Calculations on the reaction N-H* + MoO2Br2 → N-MoO2Br* + HBr on (3 NH₂ + 1 NH₃) per 4 top Al atoms on AlN(0001) (lateral cell area: 1.00 nm²) with ωB97M-V//r²SCAN+rVV10 (remark: r2SCAN+rVV10 missed its lab check on barriers; includes a surface proton's move; the polar slab has an unscreened field) yield a reaction barrier from the adsorbed state of 0.59 eV.
With rev-vdW-DF2//r²SCAN+rVV10, we obtain for the reaction Ru(dmbd)(CO)2* + H2 → Ru(dmbd)(CO)2(H2) (which leaves the surface) on β-Si3N4(0001) with 6.0 OH and 6.0 NH per nm², carrying the product of Ru(dmbd)(CO)3 → Ru(dmbd)(CO)2* + CO (1.50 nm² cell) (remark: not checked against measurements; the saddle may be that of another motion; the slab has a lower form) a reaction barrier from the adsorbed state of 0.45 eV and an apparent activation energy relative to the separated reactants of 0.37 eV.
With rev-vdW-DF2//r²SCAN+rVV10, we obtain for the etch step H2O2(g) → H2O (near the surface, with no covalent bond to it) + O (on a further Si and a further H), with the surface's Si-H parted (the first reaction of H2O2 near the Si-H end group's bond of (*Si)3SiH) on mono-H-terminated Si(111), one H per top-layer Si (lateral cell area of 1.15 nm²) (remark: r2SCAN+rVV10 missed its lab check on barriers; another bond may react more easily) an energy barrier from the adsorbed state of 0.72 eV, an ETS relative to the separated reactants of 0.55 eV, an activation energy of the reverse reaction of 4.83 eV and an overall barrier (largest rise from any state to a later one) of 0.72 eV.
With RPBE//r²SCAN+rVV10, we obtain for the reaction Ge2H6(g) → GeH3* + GeH3* (dissociative adsorption; GeH3 goes to the Ge atom and GeH3 to the Si atom) at neighbouring atoms of two dimers in one row (bare Si and bare Ge) on otherwise hydrogen-terminated Si(001) 2x1 surface (2.36 nm² slab cell) (remark: r2SCAN+rVV10 missed its lab check on barriers) an energy barrier measured from the adsorbed state of 0.82 eV, a TS energy vs. separated reactants of 0.71 eV and an activation energy of the reverse reaction of 2.56 eV.
Calculations on the reaction O-H* + Mo(PhEt)2 → O-Mo(PhEt)(PhEt·H)* (Mo(PhEt)2 = bis(ethylbenzene)molybdenum) at a full inhibitor layer of butylphosphonic acid (bound by BuPO3H2 + OH* → PC4H10O3* + H2O; 5.4 per nm²), less one molecule per cell, on amorphous Al₂O₃ with 7.2 OH/nm² (lateral cell area: 1.11 nm²) with optB88-vdW//r²SCAN+rVV10 (remark: not checked against measurements; crowded by its periodic images; from a constrained structure, not a true saddle; one patch of a glass that a learned potential made; the reference layer relaxed to a lower form; the slab has a lower form) yield a reaction barrier from the adsorbed state of 8.82 eV.
Calculations on the etch step (*O)SiF3 + HCl(g) → *OH + SiClF3(g) (HCl breaking the last Si-O back bond; once the site has reacted with 1 HF) on a-SiO₂ surface at a coverage of 4.1 F nm⁻² (reaction site: Si, initial bonds to F: 1.56, 1.57 and 1.57 Å, to O: 1.61 Å, bond broken: 1.61 Å, cell area: 1.45 nm²) with RPBE//r²SCAN+rVV10 (remark: r2SCAN+rVV10 missed its lab check on barriers; one patch of a glass that a learned potential made; one site of one small amorphous model; the surface is metastable, as it has a lower form) yield an activation energy Ea with respect to the adsorbed reactant state of 1.47 eV, an ETS (relative to separated reactants) of 1.49 eV and an Ea,rev (from adsorbed products) of 1.45 eV.
Calculations on the reaction H* + H* → H2(g) (recombinative desorption) at neighbouring atoms of two dimers in one row (Ge-H and Sn-H) on otherwise bare Ge(001)-(2×1) (2.56 nm² slab cell) with RPBE//r²SCAN+rVV10 (remark: r2SCAN+rVV10 missed its lab check on barriers) yield an activation barrier of 1.06 eV and an Ea,rev (from adsorbed products) of 0.81 eV.
Calculations on the ligand transfer F* + Hhfac → hfac* + HF, which hands hfac to a top Mg atom (originally bonded to 5 F) on MgF₂ (110) (lateral cell area of 1.58 nm²) with HSE06-D3(BJ)//r²SCAN+rVV10 (remark: r2SCAN+rVV10 missed its lab check on barriers; a lower path may exist; the products lie above the transition state; the saddle covers only part of the step) yield a transition-state energy relative to the initial state of the path of 0.40 eV and an ETS relative to the separated reactants of -0.86 eV.
Calculations on the reaction SiCl2(g) + Cl* → SiCl3* (insertion in a surface bond) at a surface Si atom on Cl-covered Si0.75Ge0.25(001)-2×1, strained to the lattice of Si (−1.0%) (2.36 nm² cell) with RPBE//r²SCAN+rVV10 (remark: not checked against measurements; one random arrangement of the alloy) yield an energy barrier measured from the adsorbed state of 0.81 eV, a TS energy vs. separated reactants of 0.97 eV, an activation energy of the reverse reaction of 1.42 eV and an overall energy barrier (largest rise from any state to a later one) of 0.97 eV.
Calculations on the etch step NF3(g) → F (on 1 Al) + NF2 (on 2 Al) (NF3 breaking its N-F bond) on bare Al(111) (1.10 nm² cell) with RPBE//r²SCAN+rVV10 (remark: not checked against measurements) yield an energy barrier from the adsorbed state of 0.09 eV, an ETS relative to the separated reactants of 0.14 eV, an activation energy of the reverse reaction of 3.37 eV and an overall barrier (largest rise from any state to a later one) of 0.14 eV.
Calculations on the reaction Hhfac → hfac* + H* (by O-H scission, with the H going to the surface's N; Hhfac = hexafluoroacetylacetone (enol)) on clean (100)-oriented TiN surface (lateral cell area: 1.16 nm²) with r²SCAN+rVV10 (remark: this method missed its lab check on barriers) yield a reaction barrier from the adsorbed state of 0.68 eV and an apparent activation energy relative to the separated reactants of -2.66 eV.
Calculations on the reaction toluidine → C7H8N* + H* (by C-H scission; toluidine = p-toluidine) on pristine W(110) (lateral cell area: 1.13 nm²) with optB88-vdW//r²SCAN+rVV10 (remark: r2SCAN+rVV10 missed its lab check on barriers) yield a reaction barrier from the adsorbed state of 0.71 eV and an apparent activation energy relative to the separated reactants of -2.29 eV.